Calculated properties

We ran r2SCAN ΔSCF on r2SCAN+rVV10 geometries on a C atom (bonded to 2 C and S, and to Ru of the surface) of intact adsorbed PhSH on pristine Ru(0001) (θ = 0.99 nm⁻²) (remark: not checked against measurements; at best metastable, as a reacted form is lower) and found that its core-level C 1s binding-energy shift (relative to C bonded to 2 C and S in gaseous PhSH, after adding the adsorbate-free surface's work function) is -1.08 eV, its initial-state part of the C 1s shift (relative to C bonded to 2 C and S in gaseous PhSH, after adding the adsorbate-free surface's work function) is 1.73 eV and its final-state (screening) part of the C 1s shift (relative to C bonded to 2 C and S in gaseous PhSH, after adding the adsorbate-free surface's work function) is -2.81 eV.
When Si on an Al site at the Σ9 (221)[1-10] symmetric tilt grain boundary of CsCl-structured NiAl (Al-site substitution, d = 0.2 Å from the GB plane, GB area per solute 0.74 nm²) is calculated with r2SCAN (remark: not checked against measurements), the segregation energy relative to a substitutional site in bulk NiAl (negative = favorable segregation) is -0.42 eV.
We ran HSE06 on the complex formed by a substitutional zinc impurity and a substitutional zinc impurity in silicon-I (charge 0, spin 1, about D3d symmetry, nucleus: Zn with 3 Si at 2.38 Å and 1 Zn at 2.80 Å, part of the defect, 2.38 Å from the atom with the most spin, mean of 2 alike) (remark: the ground state is unsure; probably depends on the cell's size; the isotropic part lacks core polarization) and found that its zinc-67 hyperfine interaction along the principal axis of weakest coupling is -12.8 MHz, its middle ⁶⁷Zn A-tensor principal value (ordered by magnitude) is -12.8 MHz and its largest-magnitude principal value of the ⁶⁷Zn hyperfine tensor is -22.3 MHz.
When Au_4 cluster on the clean W-terminated WC(0001) surface (lowest-lying isomer found, unreacted with the support) is calculated with PBEsol (remark: the same calculation in r2SCAN+rVV10 missed its lab check; a larger cell may hold a lower, longer shape), the average adatom–adatom binding energy per atom of the cluster, isolated-adatom reference (positive = attractive) is 0.09 eV, the reaction energy for cluster(N) → cluster(N−1) + isolated adatom, all adsorbed is 0.20 eV, the energy per atom above the bulk-metal reference is -0.41 eV, the average binding energy per atom of the supported cluster, free-atom reference (positive = bound) is 4.14 eV and the energy cost of dividing into two surface-bound clusters with 2 and 2 atoms is 0.34 eV.
We ran PBEsol on rescaled r2SCAN geometries on an unsupported 0.41-nm-thick nanosheet with (110) faces, made of ruthenium monosilicide (Pm-3m, no. 221) (number of atomic layers N = 2) (remark: this method missed its lab check on elements' work functions) and found that its electron work function is 4.87 eV.
We ran rev-vdW-DF2 on the surface reaction CH3CH2OH_ads → CH3CHOH_ads + H_ads on Mo(110) with 1.8 × 10¹⁴ cm⁻² of preadsorbed CH2CHCHCH2 (A = 1.12 nm²) and found that its breaking C-H bond distance at the TS is 1.47 Å, its imaginary frequency of the transition state (magnitude, rigid slab) is 1041 cm^-1, its q_ads(TS), net Bader charge is -0.42 e and its zero-point energy correction to the forward activation energy is -0.19 eV.
We ran HSE06 on r2SCAN geometries on a recoil event initiated on the nitrogen sublattice of disilicon dinitride oxide (sinoite phase, lattice parameters c < b < a, knock-on atom bound to 3 Si, supercell of 200 atoms at 0 K, launched with 17.2 eV in the [0.34 0.45 -1] direction, 51° from head-on toward a bonded neighbour, Si atom 1.1 Å ahead and 1.3 Å off the launch line, single run) (remark: not checked against measurements) and found that its stored energy E_stored of the displacement damage after structural relaxation is 9.96 eV.
We ran HSE06-D3//r2SCAN+rVV10 on NH3 adsorbed on GaN(10-10), with one NH2 on each top Ga and one H on each top N (coverage 1.01 per nm², intact) (remark: not checked against measurements) and found that its adsorption energy E_ads (negative = exothermic) is -0.41 eV.
When an unsupported 3.06-nm-thick nanosheet with (001) faces, made of nickel monosilicide (Pnma, no. 62) (slab of 44 atomic planes cleaved to leave Si 0.59 Å above the underlying Ni plane on each face, conduction along [100] at 300 K) is calculated with RPBE on rescaled r2SCAN geometries (remark: not checked against measurements; a slightly lower magnetic state may exist), the G_ball/W (ΔEF = -0.2 eV) is 18.9 G₀/nm, the G_ball/W (ΔEF = -0.1 eV) is 20.3 G₀/nm, the G_ball/W (ΔEF = +0.1 eV) is 21.8 G₀/nm and the G_ball/W (ΔEF = +0.2 eV) is 24.4 G₀/nm.
When the reaction N-H* + HfI4 → N-HfI3* + HI on amorphous Si3N4 with 4.3 NH2 and 4.3 NH per nm² (1.16 nm² cell) is calculated with ωB97M-V//r2SCAN+rVV10 (remark: not checked against measurements; its edge-sharing tetrahedra may be unusually reactive; one patch of a glass that a learned potential made; other bonds change too; the adsorbed by-product has given its proton to another atom; the slab has a lower form), the energy of the adsorbed products relative to the separated reactants is -2.30 eV and the energy of desorption of the volatile product is 0.97 eV.
When the gas-phase dissociative electron attachment e⁻ + ScHCl2 → ScHCl⁻ + Cl is calculated with CCSD(T)//ωB97X-D3(BJ) (remark: not checked against measurements), the thermochemical threshold at 0 K is 4.21 eV.
When an indium interstitial in cubic indium(III) phosphide (F-43m, no. 216) (charge +2, spin 1/2, about Td symmetry, nucleus: In with 4 P at 2.54 to 2.64 Å, 5.26 Å from the atom with the most spin, mean of 4 alike) is calculated with HSE06 (remark: the isotropic part lacks core polarization), the smallest-magnitude principal component of the indium-115 hyperfine interaction is 345 MHz, the A(¹¹⁵In) principal value (second largest in magnitude) is 345 MHz and the largest-magnitude principal value of the ¹¹⁵In hyperfine tensor is 431 MHz.
When near-interface oxygen vacancy in a-SiO2/a-InGaZnO4 (0.1 Å from interface 2 in a-SiO2, coordinated by 2 In and 1 Si) is calculated with TASK (remark: one site in one model; shallow levels aren't counted; a nearby site is lower; a lower state of another sort isn't counted), the stable charge state q at EF = EV (amorphous InGaZnO4) is 2 e and the q(EF = E_CBM), a-InGaZnO4 is 0.00 e.
We ran ωB97M-V without VV10//ωB97X-D3(BJ) on gaseous MoO2Cl(OH) (name: chloro(hydroxo)dioxomolybdenum) (remark: not checked against measurements) and found that its isotropic static electronic polarizability is 9.17 Å^3.
When the reaction Hf* + F* + Hacac(g) → Hf(acac)* + HF(g) at a top Hf atom (originally bonded to already come out onto the surface, 6.3 Å from its site, and has 6 F) on F-terminated m-HfO2(-111) (18.3 F nm⁻²) (restructured surface, 1.31 nm² supercell) is calculated with rev-vdW-DF2//r2SCAN+rVV10 (remark: not checked against measurements; the surface has many rebuilt forms, and lower ones may exist; the surface is metastable, as it has a lower form), the energy of reaction for ligand uptake is -0.75 eV.
When the O atom (of those within 4 Å) whose 1s level changes most at an O vacancy (charge +2) in InGaZnO4 quenched into the amorphous state at 3 K ps⁻¹ is calculated with r2SCAN ΔSCF (remark: not checked against measurements; a learned potential made the glass; some sites aren't minima in HSE06; some sites include a lasting rearrangement of the glass), the 1σ spread of the O 1s core-level binding-energy shift over 28 sites is 0.34 eV.